## RhPtAl2 (Pmmm)
DFT-PBEsol results
formation energy from the elements: -1.01 eV/atom

## CoPdNi₂N (P4/mmm, no. 123)
DFT-r2SCAN results
cell parameter a: 3.797 Å
c: 3.741 Å
mass density: 9.136 g/cm³
nearest-neighbor distance averaged over all atoms: 2.041 Å

## HfMnRu₂ (P4/mmm, no. 123)
MACE-MPA-0 (machine-learned potential) results
formation energy from the elements: -0.39 eV/atom

## palladium monogermanide (P2₁3, no. 198)
r2SCAN+SOC results
calculated energy band gap: 0.00 eV